We ran HSE06 on V2UO8 (Pnma, orthorhombic) and found that its computed smallest valence-to-conduction band separation at the same k-point is 3.92 eV. When BiO2 (C2/c, monoclinic) is calculated with the study of doping limits (r2SCAN, against HSE06's band edges), the n-type doping limit below the CBM is -0.24 eV. Measurements on AuRb (Pm-3m) find a density of 6.78 g/cm³ (CsCl type). When AuRb (Pm-3m, cubic) is calculated with r²SCAN, the ρ is 6.83 g/cm³, the formation energy ΔEcp relative to the most competing phases is 21 meV/atom and the cohesive energy is 2.38 eV per atom. We ran r2SCAN+U on Fe5Cs4Ge4Si3O24 (P-1, triclinic) and found that its V/N is 17.4 Å^3/atom. When Ga3Al2O6(AsO4) (C2/m) is calculated with r2SCAN+rVV10, the V/N is 10.7 Å^3/atom. When La2Zn4ThO4S5 (P-4m2) is calculated with r²SCAN, the bulk modulus B0 is 90 GPa. We ran r²SCAN on ScMoO3 (Pnma) and found that its highest magnetic moment on any atom is 1.45 μ_B, its saturation magnetic polarisation Js is 0.00 T and its energy of the lowest non-ferromagnetic order relative to the ferromagnetic state is -139 meV per magnetic atom. When TiHfCN (R-3m, rhombohedral) is calculated with PBEsol, the ρ is 9.74 g/cm³, the formation energy ΔEcp relative to the most competing phases is 52 meV/atom and the DOS(EF) is 0.29 per eV per atom. We ran r2SCAN+U, scaled to measurement on HfMgLa2O6 (P21/c, monoclinic) and found that its r²SCAN+U emission energy Eem of Mn²⁺ is 1.64 eV. We ran r²SCAN on an AlAuPd8(121) slab (P4/m, tetragonal) and found that its adsorption energy of intact H2O (r²SCAN) is -0.50 eV. When Sc2BAs3O12 (P63/m, hexagonal) is calculated with r²SCAN, the V/N is 13.6 Å^3/atom. We ran G₀W₀@r2SCAN on PdS2O7 (Cmcm, orthorhombic) and found that its smallest direct energy gap from single-shot GW with r²SCAN orbitals and eigenvalues is 3.13 eV and its difference between the direct and fundamental band gaps (G0W0 from r2SCAN) is 0.02 eV. We ran r²SCAN on Ag3Ba4Si20 clathrate and found that its V/N is 21.5 Å^3/atom. When sodium on the strontium site (NaSr) in AgSrSF (P4/nmm, tetragonal) is calculated with a hydrogen-like model (on r2SCAN+rVV10's band mass) (remark: a hydrogen-like estimate), the EA − EV of the dopant is 0.06 eV and the energy separation between the deepest defect level and the nearest band edge is 0.06 eV. When Mo2SrO7 (P-1, triclinic) is calculated with r²SCAN, the shear modulus μ is 32 GPa and the tensile modulus is 78 GPa. When Sr2SnGe3P6O24 (Cm, monoclinic) is calculated with r2SCANh, the computed bandgap energy is 5.89 eV. We ran r²SCAN on the (11-20) surface of Y2AgAlO5 (P-6m2) and found that its ionisation energy is 4.72 eV. We ran r²SCAN on Ga3Ca3Ge3O14 (P321, trigonal) and found that its net magnetization is 0.04 Bohr magnetons per atom. When Hf5In12Sc13CsSe36 (P2/m, monoclinic) is calculated with r2SCAN+rVV10, the formation enthalpy is -1.43 eV per atom. We ran r²SCAN on the (0001) surface of Ni2Pt2H (R-3m) and found that its γ_surf is 1.09 J/m2. When HfY2Ca2CO2N2 (P4/nmm, tetragonal) is calculated with r²SCAN, the ρ is 6.08 g/cm³, the formation energy ΔEcp relative to the most competing phases is 45 meV/atom, the cohesive energy is 6.41 eV per atom and the DOS(EF) is 0.04 per eV per atom. We ran r2SCAN+rVV10 on CsNbTe3 (P63/mmc) and found that its bulk modulus B0 is 21 GPa. When an Al2SrLiN3(131) slab (C2/m, monoclinic) is calculated with r²SCAN (remark: about 0.5 eV less on a face of like energy), the χ (semilocal DFT) is 0.16 eV and the semilocal ionisation potential IP = E_vac − EV is 3.73 eV. We ran r2SCAN+rVV10 on CaYGaGeO6 (I41/a) and found that its net magnetization is 0.00 Bohr magnetons per atom.